DFT results

[WC] MoNi2 (Fd-3m): heat of formation = -0.03 eV per atom
[SevenNet-0 (machine-learned potential)] Cd3ZnSeTe3 (R3m): atomic volume = 32.9 Å^3/atom